Calculated properties

Cu3 La1 Ni4 O12 in Im-3 by r2SCAN+U (remark: metallic, and in good metals electrons carry most of the heat) → bulk/shear modulus ratio 2.13, longitudinal speed of sound 7.00 km s⁻¹, S-wave velocity VS 3.76 km s⁻¹, mean sound velocity vm 4.20 km s⁻¹, θD 590 K, κ_min 1.8 W m⁻¹ K⁻¹
H1 S1 Se1 Ta1 in R3m by HSE06 → theoretical VBM–CBM gap 2.5 eV
Mo1 Sb2 Y6 in P-62m by r2SCAN+rVV10 → nearest-neighbour Y–Mo distance 2.92 Å, nearest-neighbour Y–Sb distance 3.17 Å
Fe1 Ni2 S4 in Fd-3m by r²SCAN → EFG Vzz (Ni) -1.80 ×10²¹ V/m², ηQ(Ni) 0.00, size of the Ni NMR quadrupolar coupling CQ 7.04 MHz, highest-frequency Ni NQR line 3.52 MHz, EFG Vzz (Fe) 0.00 ×10²¹ V/m², EFG Vzz (S) -0.77 ×10²¹ V/m²
Ce1 In4 Ni1 in Cmcm by r²SCAN → nearest-neighbour Ni–In distance 2.52 Å, closest In–In contact distance 2.91 Å, nearest-neighbour Ce–In distance 3.25 Å
Rb3LiTh2Te6 in C2/m by r2SCAN+rVV10 → size of the Th NMR quadrupolar coupling CQ 322 MHz, highest-frequency Th NQR line 96.5 MHz
Ag5 Al1 Ca2 Zn2 in P4/mbm by r²SCAN → plasma energy ħω_p 5.11 eV, root-mean-square Fermi velocity 7.37 ×10⁵ m/s, bulk resistivity × electron mean free path 15.5 ×10⁻¹⁶ Ω m², minimum plasma frequency 4.00 eV, plasma frequency along the direction where it is highest 6.82 eV, ρλ along the most favorable axis 9.84 ×10⁻¹⁶ Ω m²
Ag5 Al3 Ba2 in Ibam by r²SCAN → formation energy from the elements -0.2 eV per atom
C2 Hf4 S1 Te1 in P-6m2 by r²SCAN (remark: metallic, and in good metals electrons carry most of the heat) → bulk/shear modulus ratio 1.42, longitudinal speed of sound 5.26 km s⁻¹, S-wave velocity VS 3.17 km s⁻¹, mean sound velocity vm 3.51 km s⁻¹, θD 413 K, κ_min 1.0 W m⁻¹ K⁻¹
In4GeSb2Te in I-42m by HSE06 → theoretical VBM–CBM gap 0.4 eV
Co1 Cu3 F8 in P1 by r2SCAN+U → G 16.4 GPa, E-modulus 44.1 GPa, ν 0.34, volumetric mass density 4.26 g cm⁻³, bulk modulus under hydrostatic loading 25.0 GPa, universal anisotropy factor AU 7.2
Ga1 Mg1 O4 Sc1 in Imma by r²SCAN → G 94.5 GPa, E-modulus 241 GPa, ν 0.28, volumetric mass density 4.42 g cm⁻³, bulk modulus under hydrostatic loading 180 GPa, universal anisotropy factor AU 0.21